First-principles data

La2Pd4SnSi3 (P-4m2) by r²SCAN -> 5d orbital population per La atom (occupied states) 2.1, band center ε_5d − EF of occupied La states -2.55 eV, 4f orbital population per La atom (occupied states) 0.2, band center ε_4f − EF of occupied La states -2.11 eV, 4d orbital population per Pd atom (occupied states) 9.2, band center ε_4d − EF of occupied Pd states -3.79 eV
RaGd2Si3O10 (P21/m) by r²SCAN -> 5d orbital population per Gd atom (occupied states) 1.1, band center ε_5d − E_VBM of occupied Gd states -2.78 eV, 4f orbital population per Gd atom (occupied states) 7.1, band center ε_4f − E_VBM of occupied Gd states -2.01 eV, 3p orbital population per Si atom (occupied states) 0.9, band center ε_3p − E_VBM of occupied Si states -3.99 eV
FePt6Zn (P4/mmm) by r²SCAN -> 3d orbital population per Fe atom (occupied states) 6.4, band center ε_3d − EF of occupied Fe states -4.17 eV, 5d orbital population per Pt atom (occupied states) 9.0, band center ε_5d − EF of occupied Pt states -3.53 eV, 3d orbital population per Zn atom (occupied states) 10, band center ε_3d − EF of occupied Zn states -7.22 eV
Sc5NiTe2 (Pbam) by r²SCAN -> 5p orbital population per Te atom (occupied states) 4.6, band center ε_5p − EF of occupied Te states -4.87 eV